Co4PdSe8 [F-43m] | r2SCAN | plasma frequency 2.25 eV | rms Fermi velocity 3.07 ×10⁵ m/s | resistivity times mean free path 35.0 ×10⁻¹⁶ Ω m²
Ti2NiIrCu2Ga2 [P-4m2] | r2SCAN | plasma frequency 3.25 eV | rms Fermi velocity 2.98 ×10⁵ m/s | resistivity times mean free path 14.4 ×10⁻¹⁶ Ω m² | lowest plasma frequency 3.13 eV | highest plasma frequency 3.47 eV | resistivity times mean free path along best axis 13.1 ×10⁻¹⁶ Ω m²
YTe2 [Immm] | r²SCAN+rVV10 | plasma frequency 3.86 eV | rms Fermi velocity 7.45 ×10⁵ m/s | resistivity times mean free path 30.6 ×10⁻¹⁶ Ω m² | lowest plasma frequency 0.85 eV | highest plasma frequency 6.29 eV | resistivity times mean free path along best axis 14.0 ×10⁻¹⁶ Ω m²
In4As3Te [I-42m] | r²SCAN+rVV10 | plasma frequency 3.53 eV | rms Fermi velocity 7.01 ×10⁵ m/s | resistivity times mean free path 28.8 ×10⁻¹⁶ Ω m² | lowest plasma frequency 3.25 eV | highest plasma frequency 3.67 eV | resistivity times mean free path along best axis 27.7 ×10⁻¹⁶ Ω m²
NaTlN [C2/m] | r2SCAN | plasma frequency 4.02 eV | rms Fermi velocity 6.59 ×10⁵ m/s | resistivity times mean free path 22.5 ×10⁻¹⁶ Ω m² | lowest plasma frequency 2.41 eV | highest plasma frequency 4.64 eV | resistivity times mean free path along best axis 18.4 ×10⁻¹⁶ Ω m²
CaNiSn4 [Cmcm] | r2SCAN | plasma frequency 4.59 eV | rms Fermi velocity 6.79 ×10⁵ m/s | resistivity times mean free path 17.0 ×10⁻¹⁶ Ω m² | lowest plasma frequency 2.69 eV | highest plasma frequency 5.59 eV | resistivity times mean free path along best axis 11.5 ×10⁻¹⁶ Ω m²
La3Co [Pnma] | r2SCAN | plasma frequency 2.00 eV | rms Fermi velocity 2.21 ×10⁵ m/s | resistivity times mean free path 28.7 ×10⁻¹⁶ Ω m² | lowest plasma frequency 1.62 eV | highest plasma frequency 2.17 eV | resistivity times mean free path along best axis 25.1 ×10⁻¹⁶ Ω m²
Fe3Co [I4/mmm] | r2SCAN | plasma frequency 5.72 eV | rms Fermi velocity 6.35 ×10⁵ m/s | resistivity times mean free path 11.4 ×10⁻¹⁶ Ω m² | lowest plasma frequency 5.68 eV | highest plasma frequency 5.81 eV | resistivity times mean free path along best axis 11.3 ×10⁻¹⁶ Ω m²
HfTaTe4 [P2/m] | r²SCAN+rVV10 | plasma frequency 3.55 eV | rms Fermi velocity 5.60 ×10⁵ m/s | resistivity times mean free path 22.7 ×10⁻¹⁶ Ω m² | lowest plasma frequency 1.04 eV | highest plasma frequency 4.34 eV | resistivity times mean free path along best axis 15.5 ×10⁻¹⁶ Ω m²
LaZrTaN3 [P21/m] | r2SCAN | plasma frequency 2.83 eV | rms Fermi velocity 3.74 ×10⁵ m/s | resistivity times mean free path 23.9 ×10⁻¹⁶ Ω m² | lowest plasma frequency 2.21 eV | highest plasma frequency 3.56 eV | resistivity times mean free path along best axis 15.6 ×10⁻¹⁶ Ω m²
Y5Bi3 [P63/mcm] | r²SCAN+rVV10 | plasma frequency 2.43 eV | rms Fermi velocity 3.22 ×10⁵ m/s | resistivity times mean free path 30.1 ×10⁻¹⁶ Ω m² | lowest plasma frequency 2.03 eV | highest plasma frequency 3.08 eV | resistivity times mean free path along best axis 20.2 ×10⁻¹⁶ Ω m²
La2Cu3AgGe4 [P-4m2] | r2SCAN | plasma frequency 4.06 eV | rms Fermi velocity 5.99 ×10⁵ m/s | resistivity times mean free path 19.0 ×10⁻¹⁶ Ω m² | lowest plasma frequency 3.45 eV | highest plasma frequency 4.33 eV | resistivity times mean free path along best axis 16.3 ×10⁻¹⁶ Ω m²